First-principles data

D03 Fe3Ga [Fm-3m, no. 225], (110) surface plane, 8.0 Å slab by DFT (PBEsol) => magnetic moment 1.65 μB per atom
MnB (manganese boride), (001)-cut slab, slab thickness of about 8 Å by revPBE => magnetic moment 0.83 μB per atom
NiFe intermetallic [Pmmn, no. 59], (100) surface plane, 3.8 Å slab by DFT (r2SCAN) => magnetic moment 1.90 μB per atom
CoNi2 intermetallic [P-3m1, no. 164], (0001) surface plane, 18.0 Å slab by DFT (LDA) => magnetic moment 0.96 μB per atom
MnTiAsSb [P3m1, no. 156], (11-20) surface plane, 5.6 Å slab by DFT (PBE) => magnetic moment 0.84 μB per atom
MnCoS2 (manganese cobalt sulfide) [P-3m1, no. 164] by DFT (PBEsol) => magnetic moment 0.55 μB per atom
CrO2 (chromium oxide), (100)-cut slab, roughly 9 Å in thickness, outermost O sites occupied by Se by DFT (PBEsol) => magnetic moment 0.69 μB per atom
CrMoAs2I2, 2D sheet by optB88-vdW (remark: doubtful: the cells may differ in a second way, such as a distortion that only some of them made, so their differences needn't come from the stated change) => magnetic moment 0.45 μB per atom